Calculated properties

Hf4N8SnZr in No. 38, uniaxial strain ε = -1.2% along [010]; r2SCAN; cell length a 10.54 Å; b lattice parameter 3.063 Å; unit-cell edge length c 10.33 Å; calculated density 10.31 g/cc; average nearest-neighbor distance 2.144 Å; distance from tin to the closest atom in its first coordination shell 2.142 Å
Hg2LaTl in No. 225; PBEsol; cell length a 7.427 Å; calculated density 12.07 g/cc; average nearest-neighbor distance 3.216 Å
ordered Ta0.25Nb0.75Ni2Cu in No. 42; r2SCAN; cell length a 8.608 Å; b lattice parameter 10.42 Å; unit-cell edge length c 8.836 Å; calculated density 9.919 g/cc; average nearest-neighbor distance 2.497 Å; distance from nickel to the closest atom in its first coordination shell 2.481 Å
RbTe in No. 189, external pressure of 1 GPa; HSE06; cell length a 9.855 Å; unit-cell edge length c 6.430 Å; calculated density 3.925 g/cc; average nearest-neighbor distance 3.218 Å; distance from rubidium to the closest atom in its first coordination shell 3.627 Å; longest Rb–neighbour distance in the first coordination sphere 3.705 Å